{"compound": "MoRu/a-SiO2 interface", "method": "r2SCAN with HSE06 band edges", "remark": "a learned potential made the glass; doubtful", "hole barrier height [eV]": 5.13}
{"compound": "trigonal Ni2In3(01-11)/hexagonal Ru(10-10) interface, coincidence cell 2", "method": "r2SCAN+rVV10", "work of separation [J/m2]": 3.32, "minimum atom–atom distance between film and substrate [Å]": 2.33, "Φ(Ni2In3) − Φ(Ru) [eV]": -0.595}
{"compound": "zinc-blende AlSb(100) grown on tetragonal Cu2CdSiTe4(001)", "method": "r2SCAN+rVV10 with HSE06 band edges", "valence band step from Cu2CdSiTe4 to AlSb [eV]": 0.877, "conduction band step from Cu2CdSiTe4 to AlSb [eV]": 1.29}
{"compound": "Cd2GeSiAs4 (110) surface", "space_group": "I-4, #82", "method": "r2SCAN+rVV10", "γ_surf [J/m2]": 0.7}
{"compound": "Pmc21 AlGaN2(100) [wurtzite (11-20)] on F-43m ZnS(110)", "method": "r2SCAN+rVV10", "work of separation [J/m2]": 0.896, "minimum atom–atom distance between film and substrate [Å]": 2.00, "interface dipole [eV]": -0.170}
{"compound": "β-PbF2(111) grown on monoclinic TaON(100)", "method": "r2SCAN+rVV10 with HSE06 band edges", "valence band step from TaON to PbF2 [eV]": -1.02, "conduction band step from TaON to PbF2 [eV]": 1.33}
{"compound": "cubic ZrB12(100)/rhombohedral SbI3(0001) interface", "method": "r2SCAN+rVV10", "minimum atom–atom distance between film and substrate [Å]": 2.47, "interface dipole [eV]": -0.478}
{"compound": "bcc Nb(110)/α-BiTaO4(010) interface", "method": "r2SCAN+rVV10", "minimum atom–atom distance between film and substrate [Å]": 2.01, "interface dipole [eV]": 2.30}
{"compound": "Pm-3m TiRu(110) on F-43m AlP(110)", "method": "r2SCAN+rVV10 with HSE06 band edges", "remark": "this method failed a lab check: a barrier's change between two metals on one substrate", "electron barrier height [eV]": 0.562, "hole barrier height [eV]": 1.70}
{"compound": "film of Pd(001) on YOF(0001)", "method": "r2SCAN+rVV10", "remark": "this method failed a lab check: a work of adhesion's change between two substrates", "work of separation [J/m2]": 0.610, "adhesion energy Wad (capped at twice the metal's surface energy) [J/m2]": 0.608, "angle of contact [deg]": 135}
{"compound": "rhombohedral RbSmSe2(10-11) grown on tetragonal Ba2SnO4(001)", "method": "r2SCAN+rVV10 with HSE06 band edges", "remark": "4f levels left out", "valence band step from Ba2SnO4 to RbSmSe2 [eV]": 0.0235, "conduction band step from Ba2SnO4 to RbSmSe2 [eV]": -1.89}
{"compound": "V5C2", "space_group": "C2/c, #15", "method": "r2SCAN", "incompressibility [GPa]": 264}
{"compound": "body-centered tetragonal In(101)/L10 NbIr(101) interface", "method": "r2SCAN+rVV10", "work of separation [J/m2]": 2.43, "minimum atom–atom distance between film and substrate [Å]": 2.71, "Φ(In) − Φ(NbIr) [eV]": -0.395}
{"compound": "rhombohedral KPrTe2(10-14) grown on rhombohedral Ga2O3(10-11)", "method": "r2SCAN+rVV10 with HSE06 band edges", "remark": "4f levels left out", "valence band step from Ga2O3 to KPrTe2 [eV]": 3.32, "conduction band step from Ga2O3 to KPrTe2 [eV]": 0.288}
{"compound": "trigonal Ag2BaS2(0001)/hexagonal MoSe2(0001) interface", "method": "r2SCAN+rVV10", "work of separation [J/m2]": 0.499, "minimum atom–atom distance between film and substrate [Å]": 2.87, "interface dipole [eV]": 0.329}
{"compound": "tetragonal NbAs(101)/zircon-type GdVO4(100) interface", "method": "r2SCAN+rVV10 with HSE06 band edges", "remark": "this method failed a lab check: a barrier's change between two metals on one substrate; 4f levels left out", "electron barrier height [eV]": 0.448, "hole barrier height [eV]": 4.01}